Compound & Method & Remark & Result \\
\hline
the reaction cyclo[CH(SiI2)CHCHCHCH]* → (Cp)* + SiI2* on Si-terminated C49-TiSi2(021) (axes a < c < b) & rev-vdW-DF2 & - & r(Si···C) of the scissile bond in the transition structure 2.75 Å; rigid-slab imaginary frequency at the first-order saddle point, given as a positive number 72 cm⁻¹; Q_ads^TS (Bader, net) -0.63 e; ΔE_ZPE‡ for the forward reaction -0.03 eV \\
the reaction SiH(CH3)3* → SiH(CH3)2* + CH3* on Ir(111) & rev-vdW-DF2 & it probably has a faster way to split & r(Si···C) of the scissile bond in the transition structure 2.82 Å; rigid-slab imaginary frequency at the first-order saddle point, given as a positive number 82 cm⁻¹; Q_ads^TS (Bader, net) 0.25 e; ΔE_ZPE‡ for the forward reaction -0.04 eV \\
bond scission step Si(CH₃)₂(OC(CH₃)(CHC(CH₃)(O)))(ad) → Si(CH₃)(OC(CH₃)(CHC(CH₃)(O)))(ad) + CH₃(ad) at the (0001) face of Ru & rev-vdW-DF2 & - & r(Si···C) of the scissile bond in the transition structure 2.30 Å; rigid-slab imaginary frequency at the first-order saddle point, given as a positive number 162 cm⁻¹; Q_ads^TS (Bader, net) -0.43 e; ΔE_ZPE‡ for the forward reaction -0.03 eV \\
the reaction cyclo[CH(SiCl)CHCHCHCH]* → (Cp)* + SiCl* on Si-terminated ZrSi2(021) (axes c < a < b) & rev-vdW-DF2 & - & r(Si···C) of the scissile bond in the transition structure 2.30 Å; rigid-slab imaginary frequency at the first-order saddle point, given as a positive number 165 cm⁻¹; Q_ads^TS (Bader, net) -0.67 e; ΔE_ZPE‡ for the forward reaction -0.04 eV \\
the reaction Si(CH3)2(N(C(CH3)(NCH3))(CH3))* → Si(CH3)(N(C(CH3)(NCH3))(CH3))* + CH3* on Ni(111) & rev-vdW-DF2 & - & r(Si···C) of the scissile bond in the transition structure 2.48 Å; rigid-slab imaginary frequency at the first-order saddle point, given as a positive number 134 cm⁻¹; Q_ads^TS (Bader, net) 0.20 e; ΔE_ZPE‡ for the forward reaction -0.06 eV \\
the reaction cyclo[CH(SiH)CHCHCHCH]* → (Cp)* + SiH* on Si-terminated TiSi(210) (axes b < c < a) & rev-vdW-DF2 & - & r(Si···C) of the scissile bond in the transition structure 3.04 Å; rigid-slab imaginary frequency at the first-order saddle point, given as a positive number 26 cm⁻¹; Q_ads^TS (Bader, net) -0.71 e; ΔE_ZPE‡ for the forward reaction -0.05 eV \\
reaction cyclo[CH(SiH₂)CHCHCHCH]* → (Cp)* + SiH₂* on Co/Si-terminated CoSi(100) & rev-vdW-DF2 & - & r(Si···C) of the scissile bond in the transition structure 2.56 Å; rigid-slab imaginary frequency at the first-order saddle point, given as a positive number 173 cm⁻¹; Q_ads^TS (Bader, net) -0.37 e; ΔE_ZPE‡ for the forward reaction -0.06 eV \\
reaction Si(CH3)3(N(C(CH3)(NCH(CH3)2))(CH(CH3)2))* → Si(CH3)2(N(C(CH3)(NCH(CH3)2))(CH(CH3)2))* + CH3* on Cu(111) & rev-vdW-DF2 & the surface itself rearranges & r(Si···C) of the scissile bond in the transition structure 2.47 Å; rigid-slab imaginary frequency at the first-order saddle point, given as a positive number 203 cm⁻¹; Q_ads^TS (Bader, net) -0.02 e; ΔE_ZPE‡ for the forward reaction -0.02 eV \\
reaction cyclo[CH(Si)CHCHCHCH]* → (Cp)* + Si* on Si-terminated IrSi(011) (axes b < a < c) & rev-vdW-DF2 & - & r(Si···C) of the scissile bond in the transition structure 2.67 Å; rigid-slab imaginary frequency at the first-order saddle point, given as a positive number 201 cm⁻¹; Q_ads^TS (Bader, net) -0.08 e; ΔE_ZPE‡ for the forward reaction -0.06 eV \\
reaction cyclo[CH(SiI₃)CHCHCHCH]* → (Cp)* + SiI₃* on Ni/Si-terminated NiSi(111) & rev-vdW-DF2 & - & r(Si···C) of the scissile bond in the transition structure 2.33 Å; rigid-slab imaginary frequency at the first-order saddle point, given as a positive number 121 cm⁻¹; Q_ads^TS (Bader, net) -2.08 e; ΔE_ZPE‡ for the forward reaction -0.05 eV \\
the reaction cyclo[CH(SiCl)CHCHCHCH]* → (Cp)* + SiCl* on Si-terminated MnP-type RhSi(011) (axes b < a < c) & rev-vdW-DF2 & - & r(Si···C) of the scissile bond in the transition structure 2.39 Å; rigid-slab imaginary frequency at the first-order saddle point, given as a positive number 81 cm⁻¹; Q_ads^TS (Bader, net) -0.62 e; ΔE_ZPE‡ for the forward reaction -0.05 eV \\
dissociation of cyclic CH(SiH₂)CHCHCHCH* into (Cp)* + SiH₂* on Si-terminated CoSi₂(111) & rev-vdW-DF2 & - & r(Si···C) of the scissile bond in the transition structure 2.35 Å; rigid-slab imaginary frequency at the first-order saddle point, given as a positive number 239 cm⁻¹; Q_ads^TS (Bader, net) -0.44 e; ΔE_ZPE‡ for the forward reaction -0.04 eV \\
formation of surface-bound cyclopentadienyl and SiCl₂ from adsorbed cyclo[CH(SiCl₂)CHCHCHCH] on the Si termination of tetragonal MoSi₂(112) & rev-vdW-DF2 & - & r(Si···C) of the scissile bond in the transition structure 2.40 Å; rigid-slab imaginary frequency at the first-order saddle point, given as a positive number 231 cm⁻¹; Q_ads^TS (Bader, net) -1.68 e; ΔE_ZPE‡ for the forward reaction -0.06 eV \\
surface step cyclo[CH(SiH)CHCHCHCH]* → (Cp)* + SiH* on the Ru/Si-terminated CsCl-type RuSi(110) surface & rev-vdW-DF2 & the saddle has no imaginary mode on a rigid slab & r(Si···C) of the scissile bond in the transition structure 2.71 Å; Q_ads^TS (Bader, net) -0.23 e; ΔE_ZPE‡ for the forward reaction -0.02 eV \\
the reaction Si(CH3)2(OC(CH3)(CHC(CH3)(O)))* → Si(CH3)(OC(CH3)(CHC(CH3)(O)))* + CH3* on Mo(110) & rev-vdW-DF2 & - & r(Si···C) of the scissile bond in the transition structure 2.26 Å; rigid-slab imaginary frequency at the first-order saddle point, given as a positive number 274 cm⁻¹; Q_ads^TS (Bader, net) -1.72 e; ΔE_ZPE‡ for the forward reaction -0.05 eV \\
dissociation step *SiCl(CH₃)₂ → *SiClCH₃ + *CH₃ on the (0001) facet of Co & rev-vdW-DF2 & - & r(Si···C) of the scissile bond in the transition structure 2.24 Å; rigid-slab imaginary frequency at the first-order saddle point, given as a positive number 190 cm⁻¹; Q_ads^TS (Bader, net) -0.05 e; ΔE_ZPE‡ for the forward reaction -0.05 eV \\
the reaction cyclo[CH(Si)CHCHCHCH]* → (Cp)* + Si* on Si-terminated TaSi2(10-12) & rev-vdW-DF2 & - & r(Si···C) of the scissile bond in the transition structure 2.47 Å; rigid-slab imaginary frequency at the first-order saddle point, given as a positive number 78 cm⁻¹; Q_ads^TS (Bader, net) -0.53 e; ΔE_ZPE‡ for the forward reaction -0.03 eV \\
dissociation step *Si(CH₃)₃ → *Si(CH₃)₂ + *CH₃ on the (110) facet of W & rev-vdW-DF2 & - & r(Si···C) of the scissile bond in the transition structure 2.34 Å; rigid-slab imaginary frequency at the first-order saddle point, given as a positive number 231 cm⁻¹; Q_ads^TS (Bader, net) -0.40 e; ΔE_ZPE‡ for the forward reaction -0.04 eV \\
dissociation of cyclic CH(SiI₃)CHCHCHCH* into (Cp)* + SiI₃* on Si-terminated Mo₃Si(110) & rev-vdW-DF2 & - & r(Si···C) of the scissile bond in the transition structure 2.53 Å; rigid-slab imaginary frequency at the first-order saddle point, given as a positive number 139 cm⁻¹; Q_ads^TS (Bader, net) -0.82 e; ΔE_ZPE‡ for the forward reaction -0.06 eV \\